First-principles data

Within rVV10, TaMoSe3Te [P3m1] is found to have a formation energy per atom of -0.55 eV/atom.
Within MACE-MPA-0 (machine-learned potential), GaBAsSb [#156] is found to have a formation energy per atom of 0.20 eV/atom.
SnP [#164] was studied in PBE+D3 (remark: doubtful: it includes the strain energy of another functional's geometry), where its formation energy per atom equals -0.02 eV/atom.
Within GGA-PBEsol, BaSrInBiSe6 [F-43m] (remark: doubtful: it includes the strain energy of another functional's geometry) is found to have a formation energy per atom of -0.70 eV/atom.
Within r²SCAN, ZrGeSiO6 [#3] (remark: doubtful: it includes the strain energy of another functional's geometry) is found to have a formation energy per atom of -2.72 eV/atom.
Within PW91, MgY2Se4 [#227] (remark: doubtful: it includes the strain energy of another functional's geometry) is found to have a formation energy per atom of -1.81 eV/atom.
Within SCAN, Zn4SeTe3 [#156] (remark: doubtful: the cell isn't fully relaxed) is found to have a formation energy per atom of -0.53 eV/atom.
Within GGA-PBEsol, CuHfTiAs3 [#25] is found to have a formation energy per atom of -0.64 eV/atom.
TaSiCSn [#156] was studied in MACE-MPA-0 (machine-learned potential), where its formation energy per atom equals 0.47 eV/atom.
In2Al2PSbAs2 [#5] was studied in GGA-PBE, where its formation energy per atom equals -0.31 eV/atom.
Within GGA-PBE, Ti3W2Si3 [#193] is found to have a formation energy per atom of -0.58 eV/atom.
Within optB88-vdW, Sc3GaN4 [#47] (remark: doubtful: it includes the strain energy of another functional's geometry) is found to have a formation energy per atom of -1.87 eV/atom.